Simulation summary

crystal, space group, system, functional, result
zirconium titanium nitride Zr4Ti3N7, P-1, -, DFT (PBEsol), density of states within about 0.4 eV of the Fermi level 0.374 states/eV per atom
Ir-Sn compound IrSn2, Fm-3m, -, AM05, density of states within about 0.4 eV of the Fermi level 0.447 states/eV per atom
CaLaN4, C2, "Hf substituting for Ca, 1 in 4", rMS-RPBEl, density of states within about 0.4 eV of the Fermi level 0.482 states/eV per atom
ruthenium copper oxide RuCu2O5, C2/m, "Va_Cu (q = 0) defect (5-fold site), 32-atom cell", HSE06 hybrid DFT, density of states within about 0.4 eV of the Fermi level 0.303 states/eV per atom
Sr-Ir-Pt-Ga compound Sr2IrPtGa4, Pm, -, r2SCAN meta-GGA, density of states within about 0.4 eV of the Fermi level 0.436 states/eV per atom
Hf-Fe-Al compound Hf5Fe4Al, P4/mmm, "Ti_Hf defect (site 1 of 3), 1 in 20", r2SCAN meta-GGA, density of states within about 0.4 eV of the Fermi level 0.457 states/eV per atom; spin polarisation near the Fermi level 35.37 %; net spin moment of the cell 4.892 μB; largest spin moment on one atom 1.209 μB
Sc2SnN, P63/mmc, -, DFT-LDA, density of states within about 0.4 eV of the Fermi level 0.345 states/eV per atom
zirconium lead antimonide Zr5Pb3Sb, P63/mcm, "Va_Zr (q = 0) defect (7-fold site), 36-atom cell", HSE06 hybrid DFT, density of states within about 0.4 eV of the Fermi level 0.457 states/eV per atom
Ca-Pd-Au compound CaPd2Au10, P-1, "Va_Au (q = 0) defect (10-fold site), 26-atom cell", DFT (PBEsol), density of states within about 0.4 eV of the Fermi level 0.382 states/eV per atom
La4PtSeS2, P2/m, "Va_La (q = 0) defect (next to 1 Pt, 3 S and 2 Se), 32-atom cell", DFT (PBEsol), density of states within about 0.4 eV of the Fermi level 0.647 states/eV per atom
La-Sc-Al compound LaScAl4, C2/m, "Sc_La (q = 0) defect, 36-atom cell", SG4, density of states within about 0.4 eV of the Fermi level 0.600 states/eV per atom
Rh-Pt compound Rh5Pt7, C2/m, "Ir_Pt defect (next to 6 Pt and 6 Rh), 1 in 21", HSE06 hybrid DFT, density of states within about 0.4 eV of the Fermi level 1.106 states/eV per atom
Co-Pt-Ni compound Co5Pt3Ni6, P3m1, -, N12, density of states within about 0.4 eV of the Fermi level 1.351 states/eV per atom; spin polarisation near the Fermi level -65.32 %; largest spin moment on one atom 1.751 μB
ordered LaGa0.5Al3.5, P-4m2, -, MS1, density of states within about 0.4 eV of the Fermi level 0.452 states/eV per atom
B2 RhIn, -, -, LDA+SOC, density of states within about 0.4 eV of the Fermi level 0.508 states/eV per atom
gray antimony (Sb), -, "Ti_Sb defect, 1 in 32", r2SCAN meta-GGA, density of states within about 0.4 eV of the Fermi level 0.425 states/eV per atom
Ti2Cr2AlC3, P63/mmc, -, HISS, density of states within about 0.4 eV of the Fermi level 0.158 states/eV per atom; spin polarisation near the Fermi level 1.46 %; largest spin moment on one atom 2.564 μB
chromium iron aluminum boride CrFe2AlB4, Pmmm, -, DFT (PBEsol), density of states within about 0.4 eV of the Fermi level 0.494 states/eV per atom; spin polarisation near the Fermi level -9.48 %; largest spin moment on one atom 1.153 μB
Ca-In compound Ca2In3, Fdd2, "Pb_In defect (site 1 of 2), 1 in 18", vdW-DF-cx, density of states within about 0.4 eV of the Fermi level 0.456 states/eV per atom
Nb-Mo compound Nb3Mo13, Amm2, -, optB86b-vdW, density of states within about 0.4 eV of the Fermi level 0.573 states/eV per atom
Ti10NiSnSb4, C2, "neutral Ni-on-Ti antisite (15-fold site), 32-atom cell", optPBE-vdW, density of states within about 0.4 eV of the Fermi level 1.058 states/eV per atom
Co-Ga-Sn compound CoGaSn, F-43m, "Si_Ga defect, 1 in 8", HISS, density of states within about 0.4 eV of the Fermi level 0.423 states/eV per atom
Pt5S3Se5Te2, P3m1, -, rVV10, density of states within about 0.4 eV of the Fermi level 0.306 states/eV per atom; shear modulus (Hill average) 25.49 GPa; Young's modulus (Hill average) 65.37 GPa; elastic constant C11 149.9 GPa; elastic constant C12 51.08 GPa; elastic constant C13 32.25 GPa
copper zinc arsenide CuZnAs, F-43m, -, DFT-LDA, density of states within about 0.4 eV of the Fermi level 0.251 states/eV per atom